DFT results

Task: estimate the r2SCAN+rVV10 result for AgVO3·H2O (Pnma, No. 62).
Answer: bulk modulus B0 29 GPa

Q: What does r2SCAN give for ZnAgLaAs2 (P3m1, No. 156)?
A: The mean atoms-in-molecules (AIM) charge on La is 1.65 e, the mean atoms-in-molecules (AIM) charge on Ag is 0.02 e, the mean atoms-in-molecules (AIM) charge on Zn is 0.57 e and the mean atoms-in-molecules (AIM) charge on As is -1.12 e.